r2SCAN meta-GGA run on tetragonal Rb3Cr(O2)4 in I-42m, no. 121 finished: nearest-neighbour O–O distance = 1.43 Å, nearest-neighbour bond length d(Cr–O) = 1.87 Å, nearest-neighbour bond length d(Rb–O) = 2.80 Å
r2SCAN meta-GGA run on orthorhombic EuGa2 in Imma, no. 74 finished: nearest-neighbour Ga–Ga distance = 2.64 Å, nearest-neighbour bond length d(Eu–Ga) = 3.11 Å
r2SCAN+U run on triclinic MgFeV(P2O7)2 in P1, no. 1 finished: nearest-neighbour bond length d(P–O) = 1.50 Å, nearest-neighbour bond length d(V–O) = 1.92 Å, nearest-neighbour bond length d(Fe–O) = 1.95 Å, nearest-neighbour bond length d(Mg–O) = 2.01 Å
r2SCAN meta-GGA run on monoclinic Ce3Si2S8Br in C2/c, no. 15 finished: nearest-neighbour bond length d(Si–S) = 2.11 Å, nearest-neighbour bond length d(Ce–S) = 2.91 Å, nearest-neighbour bond length d(Ce–Br) = 3.08 Å
r2SCAN meta-GGA run on Au4InGeSb2 in Fmmm finished: nearest-neighbour bond length d(Au–Ge) = 2.72 Å, nearest-neighbour bond length d(Au–In) = 2.81 Å, nearest-neighbour bond length d(Au–Sb) = 2.81 Å
r2SCAN meta-GGA run on rhombohedral AgAu4Zn2Si in R-3m, no. 166 finished: nearest-neighbour bond length d(Au–Si) = 2.48 Å, nearest-neighbour bond length d(Au–Zn) = 2.57 Å, nearest-neighbour bond length d(Ag–Zn) = 2.78 Å
r2SCAN meta-GGA run on Hf4AuAl3 in Pmm2 finished: nearest-neighbour Al–Al distance = 2.62 Å, nearest-neighbour bond length d(Au–Al) = 2.62 Å, nearest-neighbour bond length d(Hf–Al) = 2.85 Å
r2SCAN meta-GGA run on Ca6Ga5Al in Cmmm finished: nearest-neighbour bond length d(Ca–Ga) = 3.12 Å, nearest-neighbour bond length d(Ca–Al) = 3.19 Å
r2SCAN meta-GGA run on orthorhombic CaPtZn3 in Cmcm, no. 63 finished: nearest-neighbour bond length d(Pt–Zn) = 2.47 Å, nearest-neighbour bond length d(Ca–Zn) = 3.13 Å
r2SCAN+rVV10 run on monoclinic C7H4BrNO3 in P21/c, no. 14 finished: nearest-neighbour bond length d(C–H) = 1.08 Å, nearest-neighbour bond length d(C–O) = 1.22 Å, nearest-neighbour bond length d(O–N) = 1.22 Å, nearest-neighbour C–C distance = 1.38 Å, nearest-neighbour bond length d(C–Br) = 1.89 Å
r2SCAN+rVV10 run on orthorhombic K2SrCdBiSb in Pmc21, no. 26 finished: nearest-neighbour bond length d(Cd–Sb) = 2.94 Å, nearest-neighbour bond length d(Cd–Bi) = 3.08 Å, nearest-neighbour bond length d(Sr–Sb) = 3.35 Å, nearest-neighbour bond length d(K–Sb) = 3.37 Å
r2SCAN+U run on Hg2MnF8 in C2/m finished: nearest-neighbour bond length d(Mn–F) = 1.79 Å, nearest-neighbour bond length d(Hg–F) = 2.24 Å
r2SCAN meta-GGA run on NbFe4Al3 in P4/mmm finished: nearest-neighbour bond length d(Fe–Al) = 2.54 Å, nearest-neighbour bond length d(Nb–Fe) = 2.59 Å
r2SCAN+rVV10 run on TlRe3Se4Cl2 in P-1 finished: nearest-neighbour bond length d(Re–Cl) = 2.42 Å, nearest-neighbour bond length d(Re–Se) = 2.51 Å, nearest-neighbour bond length d(Tl–Cl) = 3.07 Å
r2SCAN meta-GGA run on tetragonal La2Cu4AuSn3 in P-4m2, no. 115 finished: nearest-neighbour bond length d(Cu–Sn) = 2.53 Å, nearest-neighbour bond length d(Cu–Au) = 2.60 Å, nearest-neighbour bond length d(La–Cu) = 3.38 Å
r2SCAN+U run on Ca2CuRuO6 in C2 finished: nearest-neighbour bond length d(Ru–O) = 1.93 Å, nearest-neighbour bond length d(Cu–O) = 1.99 Å, nearest-neighbour bond length d(Ca–O) = 2.28 Å
r2SCAN meta-GGA run on monoclinic Sr2AsN2 in C2/m, no. 12 finished: nearest-neighbour N–N distance = 1.18 Å, nearest-neighbour bond length d(Sr–N) = 2.66 Å, nearest-neighbour bond length d(Sr–As) = 3.07 Å
r2SCAN+U run on monoclinic NiCm2SnO6 in P21/c, no. 14 finished: nearest-neighbour bond length d(Sn–O) = 2.06 Å, nearest-neighbour bond length d(Ni–O) = 2.09 Å, Cm–O nearest-neighbor distance = 2.32 Å
r2SCAN meta-GGA run on rhombohedral Y2CS in R3m, no. 160 finished: nearest-neighbour bond length d(Y–C) = 2.51 Å, nearest-neighbour bond length d(Y–S) = 2.84 Å
r2SCAN meta-GGA run on hexagonal Y3CoIn3Si2 in P-62m, no. 189 finished: nearest-neighbour bond length d(Co–In) = 2.75 Å, nearest-neighbour bond length d(In–Si) = 2.78 Å, nearest-neighbour bond length d(Y–Co) = 2.90 Å
r2SCAN+rVV10 run on LiPaUSe4 in Imma finished: nearest-neighbour bond length d(Li–Se) = 2.62 Å, nearest-neighbour bond length d(Pa–Se) = 2.85 Å, nearest-neighbour bond length d(U–Se) = 2.92 Å
r2SCAN+rVV10 run on orthorhombic Y7SbP5 in Cmcm, no. 63 finished: nearest-neighbour bond length d(Y–P) = 2.69 Å, nearest-neighbour bond length d(Y–Sb) = 3.05 Å
r2SCAN+rVV10 run on monoclinic CdGa2Cl8 in C2/m, no. 12 finished: nearest-neighbour bond length d(Ga–Cl) = 2.13 Å, nearest-neighbour bond length d(Cd–Cl) = 2.63 Å
r2SCAN meta-GGA run on tetragonal Co2Ir6Ga in P42/mnm, no. 136 finished: nearest-neighbour Ir–Ir distance = 2.63 Å, nearest-neighbour bond length d(Co–Ir) = 2.64 Å, nearest-neighbour bond length d(Ir–Ga) = 2.66 Å